Simulation summary

Calculations on gaseous Mg(OiPr)2 (name: diisopropoxomagnesium) with ωB97X-D3(BJ) yield a distance from central Mg to ligand O of 1.763 angstrom and a bond angle ∠(O–Mg–O) of 179 deg.
With binary-encounter-Bethe (BEB) theory on G0W0 levels//ωB97X-D3(BJ), we obtain for gaseous HfF(NH3) (name: amminefluorohafnium) (remark: not checked against measurements) a total electron ionization (EI) cross-section maximum of 11.6 Å² and an electron energy at the ionization cross section maximum of 60 eV.
Calculations on Si-O bond scission in SiF3-OAl(OH)2(H2O) (Al silicate cluster model) by aqueous F⁻ (with 3 extra explicit water molecules and 1 M etchant, via an associative route) with LC-ωPBE-D3(BJ)/SMD//B3LYP-D4 (remark: this method missed its lab check; includes the metal's uptake of water; the metal may hold too few waters; forms with a further bridge, which can be much lower, were left out) yield a Gibbs free energy of the third intermediate (adduct) relative to the separated reactants at 25 °C of -25.2 kJ/mol, a relative Gibbs energy of intermediate 4 (adduct, 25 °C, separated reactants taken as zero) of -17.0 kJ/mol, a relative Gibbs energy of transition state 5 (Si–O scission, 25 °C, separated reactants = 0) of 9.0 kJ/mol and a ΔGPC relative to isolated reactants (T = 25 °C) of -10.4 kJ/mol.
With r2SCAN+rVV10, we obtain for the band of the antisymmetric C-H stretch of CH3 bonded to Si (the lower in wavenumber of 2 such; 4 modes per cell) at the reacting site after the step SiMe3(NMe2) → SiMe3* + NMe2* on bare Al(111) (1.1 nm² cell) (remark: such values missed their lab check in r2SCAN+rVV10; the product may have lower forms) a minimum harmonic wavenumber among the band's modes of 3063 cm⁻¹ and a harmonic wave number of the uppermost mode in the band of 3082 cm⁻¹.